First-principles data

We ran PBEsol ΔSCF on HSE06 geometries on a Si atom (bonded to 3 Si at 2.32 to 2.36 Å and 1 Ge at 2.39 Å; 3.8 Å from the defect's centre; 7.8 Å into the Si0.75Ge0.25 from the interface) at a Ge vacancy (charge -1; spin moment 1 μB; 7.7 Å into the Si0.75Ge0.25 from the interface) in a stack of Si$_{0.75}$Ge$_{0.25}$(001)/SiO$_{2}$ heterostructure with the Si$_{0.75}$Ge$_{0.25}$ epitaxially strained to Si (remark: atoms' shifts narrowly missed their lab check; one small model of the interface; the alloy is an ordered stand-in; the frozen core made Si's shifts 12% too large in test molecules) and found that its initial-state Si 2p CLS vs. the mean line of the defect-free Si$_{0.75}$Ge$_{0.25}$ interior is -0.50 eV and its total Si 2p BE shift minus its initial-state part (ref. mean line inside defect-free Si$_{0.75}$Ge$_{0.25}$) is -0.01 eV.
When a Si atom (bonded to 1 O at 1.68 Å and 3 Si at 2.36 to 2.38 Å; 1.9 Å from the defect's centre; 2.6 Å into the Si from the interface) at a regular Si-Si bond with added Cl (charge 0; spin moment 1 μB; 1.0 Å into the Si from the interface) in a stack of SiO2 on Si(001) (model 2) is calculated with PBEsol ΔSCF on HSE06 geometries (remark: atoms' shifts narrowly missed their lab check; one small model of the interface; the named bond stays whole, and another breaks; the frozen core made Si's shifts 12% too large in test molecules), the Si 2p initial-state shift with respect to the average binding energy in the interior of the silicon without the defect is 0.63 eV and the ΔBE(Si 2p), final-state term, w.r.t. mean line inside defect-free Si is 0.32 eV.